We ran rVV10 on C2Cl16Si6 in P-1 (at 3 GPa) and found that its lowest ω_opt(Γ) (< 0 if imaginary) is 38.52 cm⁻¹.
When ScIrCo₂ in P4/mmm is calculated with MACE-MPA-0 (machine-learned potential), the lowest ω_opt(Γ) (< 0 if imaginary) is 74.48 cm⁻¹.
We ran PBEsol on CdTiN₂ in P3m1 and found that its lowest ω_opt(Γ) (< 0 if imaginary) is 41.77 cm⁻¹.
When Al₆P₃AsSb₂ in P3m1 is calculated with PET-MAD-S 1.6 (machine-learned potential), the lowest ω_opt(Γ) (< 0 if imaginary) is 40.63 cm⁻¹.
When Sc2Cu2GeSiSb2 in P-4m2 is calculated with PET-OMat-S (machine-learned potential), the lowest ω_opt(Γ) (< 0 if imaginary) is 73.22 cm⁻¹.
When Sm₂NiSnO₆ in P4/mmm is calculated with PET-OMat-S (machine-learned potential), the lowest ω_opt(Γ) (< 0 if imaginary) is -169.1 cm⁻¹.
When Ru6CoAu in Pm-3 is calculated with SevenNet-l3i5 (machine-learned potential), the lowest ω_opt(Γ) (< 0 if imaginary) is -68.44 cm⁻¹.
When Mn₄WIn₃ in P4/mmm is calculated with MACE-MPA-0 (machine-learned potential), the lowest ω_opt(Γ) (< 0 if imaginary) is 52.90 cm⁻¹.
We ran MEAM (force field) on Mo₃Pt₅ in Pbam and found that its lowest ω_opt(Γ) (< 0 if imaginary) is 43.06 cm⁻¹.
We ran PET-OMAD-S+D3(BJ) (machine-learned potential) on C₁₂H₁₄N₄O₆Zn in P1̄ and found that its lowest ω_opt(Γ) (< 0 if imaginary) is 35.92 cm⁻¹.
We ran EAM (force field) on Co₅Ni₃ in I4̄m2 and found that its lowest ω_opt(Γ) (< 0 if imaginary) is 148.1 cm⁻¹.
When Al₅N₂P₂As in I4̄m2 is calculated with PET-OMat-S (machine-learned potential), the lowest ω_opt(Γ) (< 0 if imaginary) is 88.29 cm⁻¹.